Compound  Case  Functional  Remark  Result
CH4 on an a-Ta2O5 surface with an OH density of 4.7 nm⁻²  molecular adsorption, coverage 0.79 nm⁻²  r²SCAN+rVV10  one small patch, and a learned potential made the glass; the surface is metastable, as it has a lower form  net Bader charge on the adsorbate 0.00 e; vacuum level shift on adsorption -0.01 eV
CO on fluorinated anatase TiO2(001) (4.7 terminal F/nm²)  molecular adsorption, coverage 0.78 nm⁻²  r²SCAN+rVV10  the real surface's reconstruction is left out  net Bader charge on the adsorbate 0.05 e; vacuum level shift on adsorption -0.45 eV
EtOH adsorbed on hydroxylated α-Al2O3(1-102), with 4.1 terminal OH and 4.1 bridging OH per nm²  coverage 0.82 per nm², intact  r²SCAN+rVV10  -  net Bader charge on the adsorbate -0.05 e; vacuum level shift on adsorption -0.38 eV
H* on chd-precovered Ru(10-15) (1.2 chd nm⁻²)  1.69 nm² cell, chd: 1,3-cyclohexadiene  rev-vdW-DF2  -  net Bader charge on the adsorbate -0.28 e; work function change on adsorption 0.02 eV; highest harmonic wavenumber of the adsorbate 1108 cm-1
MgCp2 adsorbed on bare Ta(110)  coverage 0.81 per nm², intact  r²SCAN+rVV10  partly dissociated, with a bond stretched by over 18%; at best metastable, as a reacted form is lower in r2SCAN+rVV10  net Bader charge on the adsorbate -2.22 e; work function change on adsorption -1.54 eV
Ru(EtCp)2 adsorbed on Al-terminated RuAl(100) precovered with 1.9 CH3CH(CH2)CH3 per nm²  1.61 nm² of surface per periodic cell  rev-vdW-DF2  -  net Bader charge on the adsorbate -0.11 e; work function change on adsorption -0.36 eV; highest harmonic wavenumber of the adsorbate 3146 cm-1
WOF3 adsorbed on Si-terminated tetragonal WSi2(112) precovered with 12.1 O per nm²  1.24 nm² cell  rev-vdW-DF2  the surface itself rearranges; the layer rearranges into a higher form than its reference, and a lower one may exist; may include a further rebuilding of the surface  net Bader charge on the adsorbate -1.24 e; work function change on adsorption 0.16 eV; highest harmonic wavenumber of the adsorbate 746 cm-1
Cl2 adsorbed on bare rutile SnO2(110)  coverage 0.78 per nm², intact  r²SCAN+rVV10  at best metastable, as a reacted form is lower in r2SCAN+rVV10  net Bader charge on the adsorbate -0.07 e; vacuum level shift on adsorption -0.13 eV
EtSH adsorbed on bare 4H-SiC(11-20)  coverage 0.93 per nm², intact  r²SCAN+rVV10  at best metastable, as a reacted form is lower in r2SCAN+rVV10  net Bader charge on the adsorbate 0.01 e; vacuum level shift on adsorption -1.18 eV
SiH3SiH2SiH2 adsorbed on Si-terminated Mo3Si(110) precovered with 3.7 N(CH3)2 per nm²  1.35 nm² cell  rev-vdW-DF2  the layer rearranges into a higher form than its reference, and a lower one may exist; the search may have missed a lower arrangement of the layer  net Bader charge on the adsorbate -0.53 e; work function change on adsorption 0.46 eV; highest harmonic wavenumber of the adsorbate 2175 cm-1
W(NtBu)2(NMe2)2 adsorbed on W(110), with half a layer of O in threefold hollows (2×1)  molecular adsorption, coverage 0.59 nm⁻²  r²SCAN+rVV10  -  net Bader charge on the adsorbate 0.27 e; work function change on adsorption -1.26 eV
SiF4 adsorbed on bare GaAs(110)  coverage 0.74 per nm², intact  r²SCAN+rVV10  -  net Bader charge on the adsorbate -0.07 e; vacuum level shift on adsorption -0.04 eV
CHCHCCHC adsorbate on a Mo/Si-terminated (110) slab of tetragonal MoSi2  -  rev-vdW-DF2  -  net Bader charge on the adsorbate -3.07 e; work function change on adsorption (one adsorbate per 1.25 nm²) -0.23 eV; highest harmonic wavenumber of the adsorbate 3020 cm-1
SiHCl3 adsorbed on the Ru/Si-terminated (110) facet of RuSi with CsCl-type structure at an Si precoverage of 14.4 per nm²  0.97 nm² of surface per periodic cell  rev-vdW-DF2  -  net Bader charge on the adsorbate -0.04 e; work function change on adsorption -0.33 eV; highest harmonic wavenumber of the adsorbate 2234 cm-1
atomic H adsorbed on Ni/Si-terminated NiSi(111) precovered with 1.3 (EtCp) per nm²  1.54 nm² of surface per periodic cell  rev-vdW-DF2  -  net Bader charge on the adsorbate -0.64 e; work function change on adsorption 0.04 eV; highest harmonic wavenumber of the adsorbate 2011 cm-1
CH3* on Si-terminated IrSi(011) (b < a < c) at a preadsorbed F coverage of 10.2 nm⁻²  1.57 nm² of surface per periodic cell  rev-vdW-DF2  the surface itself rearranges; the layer rearranges into a lower form than its reference; an adsorbed state may be short-lived; the layer has a lower arrangement that the search missed; the search may have missed a lower arrangement of the layer; may include a further rebuilding of the surface  net Bader charge on the adsorbate 0.01 e; work function change on adsorption -0.15 eV; highest harmonic wavenumber of the adsorbate 3095 cm-1